First-principles data

N-vacancy defect near the interface between Si₂N₂O and Si(001), 0.2 Å into the Si from interface 1, at a site bonded to 3 Si by HSE06 (remark: one site in one model) => M_tot (spin) for charge state -1 0.00 μB, minimum Si–Si distance across the vacancy (q = -1) 2.57 angstrom
amorphous In-Ga-O with In:Ga = 2:1, In atom (bonded to 7 O at 2.06 to 2.55 Å), defect-free, quenched sample 8 by r2SCAN with semicore states (remark: such values missed their lab check, which had only other elements; a learned potential made the glass; the sign means little, as η is near 1) => QCC C_Q for In-115 186 MHz